Calculated properties

Ag2HfF6 [P-3m1]
functional: HSE06 hybrid DFT
theoretical energy gap: 4.45 eV

D022 VPt<sub>3</sub> [I4/mmm, tetragonal]
functional: r2SCAN meta-GGA
theoretical energy gap: 0.00 eV

NaV<sub>3</sub>C<sub>2</sub>O<sub>2</sub> [P6<sub>3</sub>/mmc, hexagonal]
functional: r2SCAN meta-GGA
theoretical energy gap: 0.00 eV

CaZn<sub>2</sub>P<sub>2</sub> [P-3m1, trigonal]
functional: r2SCAN+rVV10
theoretical energy gap: 1.08 eV

LaNi<sub>2</sub>Al<sub>3</sub> [P6/mmm, hexagonal]
functional: r2SCAN meta-GGA
theoretical energy gap: 0.00 eV

RbGaS<sub>2</sub> [C2/c, monoclinic]
functional: GGA-PBE
theoretical energy gap: 2.93 eV

Ba<sub>4</sub>As<sub>2</sub>Te [Fd-3m, cubic]
functional: HSE06 hybrid DFT
theoretical energy gap: 1.85 eV

ZnSnN<sub>2</sub> [Pmc2<sub>1</sub>, orthorhombic]
functional: HSE06 hybrid DFT
theoretical energy gap: 1.35 eV

Li<sub>2</sub>FeVO<sub>4</sub> [Cm, monoclinic]
functional: r2SCAN meta-GGA
theoretical energy gap: 0.36 eV

beta-ZnMoO<sub>4</sub>
functional: HSE06 hybrid DFT
theoretical energy gap: 3.56 eV
observed: band gap 3.22 eV (wolframite)

Ag2TiCl6 [R-3]
functional: HSE06 hybrid DFT
theoretical energy gap: 2.68 eV

NaUO<sub>3</sub>(OH) [R3m, rhombohedral]
functional: r2SCAN+rVV10
theoretical energy gap: 2.37 eV

Ti<sub>4</sub>Ni<sub>3</sub>Cu [Pmm2, orthorhombic]
functional: r2SCAN meta-GGA
theoretical energy gap: 0.00 eV

BiHgO<sub>2</sub>Br [Pbcn, orthorhombic]
functional: HSE06 hybrid DFT
theoretical energy gap: 2.69 eV

BaAsCl [Pnma, orthorhombic]
functional: GGA-PBE
theoretical energy gap: 0.00 eV

SrTiF<sub>6</sub> [R-3, rhombohedral]
functional: HSE06 hybrid DFT
theoretical energy gap: 7.21 eV

Sc2Te3 [Fddd]
functional: HSE06 hybrid DFT
theoretical energy gap: 0.60 eV

AgBBe2F2O3 [R32, #155]
functional: HSE06 hybrid DFT
theoretical energy gap: 4.73 eV

CaCu<sub>2</sub>O<sub>2</sub> [I4<sub>1</sub>/amd, tetragonal]
functional: r2SCAN+rVV10
theoretical energy gap: 1.61 eV

CaCl<sub>2</sub> [R-3m, rhombohedral]
functional: r2SCAN+rVV10
theoretical energy gap: 5.72 eV
observed: CaCl2 (Pnnm): band gap 10.5 eV (single crystal, XPS and quantum yield)

MgSiF<sub>6</sub> [R-3, rhombohedral]
functional: r2SCAN0
theoretical energy gap: 11.90 eV

Mn<sub>5</sub>SbTe<sub>8</sub> [P3m1, trigonal]
functional: HSE06 hybrid DFT
theoretical energy gap: 0.67 eV

TlY2CuO4 [R-3m]
functional: HSE06 hybrid DFT
theoretical energy gap: 1.51 eV

cubic BaBiO<sub>3</sub> [Fm-3m, cubic]
functional: r2SCAN+rVV10
theoretical energy gap: 0.00 eV

NaIrSe<sub>2</sub> [P-3m1, trigonal]
functional: r2SCAN+rVV10
theoretical energy gap: 1.10 eV

FeTlAs [P4/mmm, tetragonal]
functional: r2SCAN meta-GGA
theoretical energy gap: 0.00 eV

BaSrRu<sub>2</sub>O<sub>6</sub> [Pmma, orthorhombic]
functional: r2SCAN meta-GGA
theoretical energy gap: 0.00 eV

LiAg<sub>3</sub>S<sub>2</sub> [Pccm, orthorhombic]
functional: r2SCAN+rVV10
theoretical energy gap: 1.83 eV

CdSiSb2 [I-42d]
functional: HSE06 hybrid DFT
theoretical energy gap: 0.95 eV

CsRhBr3 [Pm-3m], no spin
functional: r2SCAN meta-GGA
theoretical energy gap: 0.00 eV

Ag4PbHgO4 [C2]
functional: HSE06 hybrid DFT
theoretical energy gap: 1.57 eV

ZrC [P6<sub>3</sub>/mmc, hexagonal]
functional: GGA-PBE
theoretical energy gap: 0.00 eV